{"formula": "ordered V₃Sn₀.₅Si₀.₅", "sg": "Pm-3, no. 200", "xc": "r²SCAN", "g(E_F) [per eV per atom]": 1.05}
{"formula": "YPbSn", "sg": "Cmcm", "xc": "r²SCAN", "ρλ along the worst axis [×10⁻¹⁶ Ω m²]": 18.3}
{"formula": "W5Mo6Al", "sg": "Immm", "xc": "r²SCAN", "λ at the reflectance dip [nm]": 450, "reflectivity at the dip [%]": 53}
{"formula": "Sc₂RuPt intermetallic", "sg": "Fm-3m, no. 225", "xc": "r²SCAN", "real part of the relative permittivity at 633 nm": -5.7, "imaginary part of the dielectric function at 633 nm": 10}
{"formula": "strontium calcium mercury arsenide SrCaHgAs₂", "sg": "Cmc2₁, no. 36", "xc": "r2SCAN+rVV10", "V/N [Å3/atom]": 26.2}
{"formula": "cerium neptunium hafnium nitride Ce₂NpHfN₆", "sg": "P2₁/c, no. 14", "xc": "r²SCAN", "average volume of cerium atoms by Bader partitioning [Å³]": 16.6, "average volume of neptunium atoms by Bader partitioning [Å³]": 14.1, "average volume of hafnium atoms by Bader partitioning [Å³]": 10.5, "average volume of nitrogen atoms by Bader partitioning [Å³]": 13.2}
{"formula": "NbPd₂ intermetallic", "sg": "I4/mmm, no. 139", "xc": "r²SCAN", "nearest-neighbour Nb–Pd distance [angstrom]": 2.75}
{"formula": "ordered Mg₀.₇₅Hg₀.₂₅O", "sg": "Pmn2₁, no. 31", "xc": "r2SCAN shifted to the HSE06 gap", "calculated E_onset − E_g [eV]": 0.25, "direct-transition absorption onset at α = 10 × 10⁴ cm⁻¹ [eV]": 3.42, "absorption coefficient at 589 nm from direct transitions [per μm]": 0.00, "theoretical maximum power conversion efficiency of a 0.5 μm thick solar cell from direct absorption [%]": 6.1}
{"formula": "CeMgPN", "sg": "R-3m, no. 166", "xc": "r²SCAN", "heat of formation [eV per atom]": -1.32}
{"formula": "Y3AsO7", "sg": "Cmcm", "xc": "r²SCAN", "electron effective mass [m₀]": 0.76}
{"formula": "Ba₂Ru₂Ge₂N", "sg": "C2/m, no. 12", "xc": "r²SCAN", "magnitude of the Ru quadrupole coupling constant [MHz]": 14.6, "max. NQR freq. (Ru) [MHz]": 3.96, "EFG V_zz (Ge) [×10²¹ V/m²]": 6.33, "Ge quadrupolar asymmetry parameter η_Q": 0.10, "magnitude of the Ge quadrupole coupling constant [MHz]": 30.0, "max. NQR freq. (Ge) [MHz]": 4.99}
{"formula": "SmPS₄", "sg": "I4₁/acd, no. 142", "xc": "HSE", "remark": "4f levels left out", "calculated band gap E_g [eV]": 3.26}